First-principles data

crystal & symmetry & case & method & remark & result \\
\hline
HfAgGa2 & P4/mmm & - & MACE-MPA-0 (machine-learned potential) & - & average volume per atom 17.5 Å3/atom \\
LiAgAl2S4 & I-4 & - & DFT-PBEsol & - & theoretical lowest direct bandgap 2.854 eV \\
Cd$_{3}$Pt$_{4}$Cu & I4/mmm, tetragonal & - & PET-OMAD-S (machine-learned potential) & - & bulk modulus B 168 GPa \\
ScTiAg & P4/nmm & - & DFT (LDA) & - & electronic DOS in a window of about ±0.2 eV centered on the Fermi energy 1.047 states/eV per atom \\
Cs$_{3}$In$_{2}$I$_{5}$ & C2/m, monoclinic & - & DFT-PBEsol & without LO-TO splitting & top zone-centre optical mode 79 cm^-1 \\
Cu4Zr2Se3S3 & Cm & - & DFT-r2SCAN & - & theoretical lowest direct bandgap 0.731 eV \\
ordered Sr$_{2}$SnTe$_{0.5}$Se$_{2.5}$ & C2/m, monoclinic & on the lattice of Ca4Sn2TeSe5 & MACE-MPA-0 (machine-learned potential) & without LO-TO splitting & top zone-centre optical mode 195 cm^-1 \\
BaSrPb & F-43m & - & DFT (LDA) & without LO-TO splitting & top zone-centre optical mode 94 cm^-1 \\